With HSE06, we obtain for A15 V3Sn (-1% uniaxial deformation along [110]) (remark: without LO-TO splitting) a top optical phonon of 270 cm⁻¹.
Calculations on AgCOBr in Pmn2_1 with r2SCAN+D3(BJ)+SOC yield a volume of 22 Å³ per atom.
With PET-OMat-S (machine-learned potential), we obtain for Ca3YLu2Ni6 in Cmmm a lowest optical phonon at the zone centre (negative if imaginary) of 58.28 cm⁻¹.
With LDA, we obtain for RhPtAl2 in P4/mmm a volume of 13 Å³ per atom.
Calculations on WTiC2 in Amm2 with r2SCAN yield a density of states within about 0.2 eV of the Fermi level of 0.397 states/eV per atom.
With LDA, we obtain for 3R-TaS2 in R3m a density of states within about 0.2 eV of the Fermi level of 0.785 states/eV per atom and a mean Fermi velocity of 2.613 10⁵ m/s.
Calculations on Mg3PCl3 in Pm-3m with PBEsol (remark: doubtful) yield a hole mass (harmonic mean over directions) of 0.652 m_e.
With PBEsol, we obtain for InAl2PAs2 in Imm2 (at 1 GPa) a volume of 23 Å³ per atom.